LC-ωPBE-D3(BJ)/SMD//B3LYP-D4 gives Ga-Sb bond breaking by HF(aq) in GaSb modeled as a Ga(OH)2(H2O)-SbH2 cluster (1 M etchant, 3 more waters treated explicitly, bond from the metal to the incoming group forms first) (remark: this method missed its lab check; includes the metal's uptake of water; the metal may hold too few waters) a Gibbs energy of the product complex relative to the separated reactants (25 °C) of -12.9 kJ/mol. HSE predicts that a F–Mn defect pair (F_i–Mn_Ga) in wurtzite GaN (P6_3mc, #186) (lowest formation energy configuration for each q) (remark: not checked against measurements) has a relaxation volume (charge -1, Fermi level at the valence band top) of 9.0 Å³, a relaxation volume (charge -1, Fermi level at the conduction band bottom) of 2.9 Å³, a slope of the formation energy with tensile biaxial strain in the (001) plane (charge -1, Fermi level at the valence band top) of -133 meV/%, a slope of the formation energy with tensile strain under uniaxial stress along [100] (charge -1, Fermi level at the valence band top, minimum over orientations) of -62 meV/% and a slope of the formation energy with tensile strain under uniaxial stress along [100] (charge -1, Fermi level at the valence band top, maximum over orientations) of -37 meV/%. transition-state theory on HSE06-D3(BJ)//r²SCAN+rVV10 gives the ligand transfer Cl* + HCOOH → HCOO* + HCl, which hands HCOO to a top Cu atom (originally bonded to 3 Cl) on CuCl(110) (1.60 nm² cell) (remark: r2SCAN+rVV10 missed its lab check on barriers; a lower path may exist; the whole slab distorted, so it may not be the real surface) a log10 of the rate of crossing the barrier in s⁻¹ (from the gas at 1 Torr, per free site, 150 °C) of -9.9, a log10 of the rate of crossing the barrier in s⁻¹ (from the gas at 1 Torr, per free site, 250 °C) of -7.8, a log10 of the rate of crossing the barrier in s⁻¹ (from the gas at 1 Torr, per free site, 350 °C) of -6.3, a log10 of the rate constant of crossing the barrier in s⁻¹ (from the adsorbed state, 150 °C) of -3.8, a log10 of the rate constant of crossing the barrier in s⁻¹ (from the adsorbed state, 250 °C) of -0.7 and a log10 of the rate constant of crossing the barrier in s⁻¹ (from the adsorbed state, 350 °C) of 1.3. r²SCAN predicts that Os on the Mg site in cubic MgO (Fm-3m, #225) (total magnetization (μB): 3 for q = +3, 2 for q = +2) (remark: such energies were too low in their lab check) has a vertical emission energy if radiative (electron capture at charge +3) of 3.80 eV and a vertical photoionization energy (hole release from charge +3) of 1.89 eV. RPBE//rev-vdW-DF2 gives CH3CH2I* dissociation to CH3CHI* + H* on Br/Mo(110) with 5.3 Br atoms/nm² (slab area 1.12 × 10⁻¹⁴ cm² per cell) (remark: not checked against measurements; an adsorbed state may be short-lived) a reaction energy (each species adsorbed separately) of 1.85 eV. TASK on r²SCAN geometries gives germanium (space group Fd-3m) substitutionally doped with magnesium to 3.4×10²⁰ atoms/cm³ (0.781 atomic percent) (periodic neutral impurities, r2SCAN lattice of the undoped host, spin-orbit coupling neglected, conduction band minimum taken at the L point) (remark: not checked against measurements) a shift on doping of the lowest level into which the conduction band edge splits of 0.027 eV, a spectral weight of the lowest level into which the conduction band edge splits of 73 %, a shift on doping of the second-lowest level into which the conduction band edge splits of 0.116 eV and a spectral weight of the second-lowest level into which the conduction band edge splits of 18 %. r²SCAN+rVV10 predicts that the reaction N-SiH2Cl* + NH3 + NH3 → N-SiH2(NH2)* + NH3·HCl (co-reactant's ligand exchange; following N-H* + SiH2Cl2 → N-SiH2Cl* + HCl; the grafted Si is bonded to one NH of the surface) on β-Si3N4(0001) with mixed NH2 (6.0 per nm²) and NH (6.0 per nm²) termination (slab model with a 1.50 nm² lateral cell) (remark: this method missed its lab check on barriers) has an activation barrier (from the adsorbed state) of 0.34 eV, a transition-state energy (relative to the separated reactants) of -0.32 eV and a reverse barrier (from the adsorbed products) of 0.31 eV. r²SCAN with a full core hole gives an O atom (neighbours In at 2.10 Å (which has 5 O), In at 2.12 Å (5 O), In at 2.18 Å (6 O), In at 2.54 Å (6 O)) in amorphous indium zinc oxide with an atomic In:Zn ratio of 5:1 (non-defective cell, melt-quench realization 4, spectrum broadened by 1 eV, photon energies calibrated using the experimental ZnO peak) (remark: not checked against measurements; a learned potential made the glass) a peak cross-section of the O K-edge absorption (1st of 3 peaks) of 1.18 Mb, a peak cross-section of the O K-edge absorption (2nd of 3 peaks) of 0.68 Mb and a peak cross-section of the O K-edge absorption (3rd of 3 peaks) of 0.66 Mb. r²SCAN predicts that a Si–S defect pair (Si_Ga–S_As) in zincblende GaAs (charge 0, C3v symmetry, local vibrational mode: the highest of 3, shared by the defect's S and Si, 2-fold degenerate) has a share of the mode's kinetic energy (on the defect's S) of 0.59, a share of the mode's kinetic energy (on the defect's Si) of 0.17, a share of the mode's kinetic energy (on a Ga 2.34 Å from the defect's S, the highest in share of 3 such) of 0.04, a share of the mode's kinetic energy (on a Ga 2.34 Å from the defect's S, the 2nd highest in share of 3 such) of 0.04, a share of the mode's kinetic energy (on a Ga 2.34 Å from the defect's S, the 3rd highest in share of 3 such) of 0.04 and a share of the mode's kinetic energy (on an As 2.44 Å from the defect's Si, the higher in share of 2 such) of 0.02. r²SCAN predicts that interstitial H near the a-La2O3/a-SiO2 interface (host a-La2O3, depth from interface 1: 4.0 Å, bonded neighbors: 1 O at q = +2, 2 La at q = -1) (remark: one site in one model; the glass itself may hold the carrier; not converged with the cell's size; its depth differs with its charge; the same calculation in HSE06 missed its lab check) has a transition level above valence band of amorphous La2O3 (+2/+1) of 0.22 eV. B3LYP-D4/C-PCM gives the second intermediate of the Si(OSiH3)F2–OSiH3 cluster (modelling SiO2) during acid hydrolysis of its Si–O bond with H3O⁺ in water (2 further explicit waters, etchant at 1 mol/L, associative path; at this point: adduct) a Si-O distance (bond to the leaving group) of 1.617 Å. HSE06-D3(BJ)//r²SCAN+rVV10 predicts that the etch step (*Ge)2(*GeH)GeBr + HBr(g) → (*Ge)2GeBr2 + *GeH2 (HBr breaking the Ge-Ge dimer bond) on hydrogen-passivated Ge(100)-2×1 surface with one hydrogen atom on each dimer atom (simulation box with 1.28 nm² in-plane area) (remark: r2SCAN+rVV10 missed its lab check on barriers) has an activation barrier (from the adsorbed state) of 1.38 eV, a transition-state energy (relative to the separated reactants) of 1.08 eV, a reverse barrier of 1.20 eV and an overall barrier (largest rise from any state to a later one) of 1.38 eV.